## TlCrO2Cl2 [Pmm2], spins ferromagnetic
HSE06 results
net magnetization: 0.50 μB/atom

## Pd2NiSn [P4/mmm]
LDA results
V/N: 14.4 Å³ per atom